First-principles data

We ran LAK on r2SCAN geometries on an O atom (bonded to 3 In and 1 Ga at 2.04 to 2.21 Å) in amorphous In-Ga oxide (In:Ga = 3:1) (defect-free, quenched sample 6) (remark: such values missed their lab check; a learned potential made the glass) and found that its ¹⁷O NMR quadrupolar coupling parameter C_Q is 1.72 MHz. When an O atom (bonded to 2 In and 1 Ga; 2.84 Å from the defect) at interstitial H (charge -1; as a hydroxyl; nearest metals Ga at 2.5 Å, In at 2.6 Å, In at 2.7 Å, Ga at 2.8 Å and In at 3.5 Å) in indium gallium oxide (amorphous, 2 In per 1 Ga) is calculated with HSE06 on r2SCAN geometries (remark: such values missed their lab check; a learned potential made the glass; it may ionize in a larger cell; metals trap two of the electrons, and in HSE06 such forms are almost never as stable as charge +1), the ¹⁷O NMR quadrupolar coupling parameter C_Q is 5.22 MHz.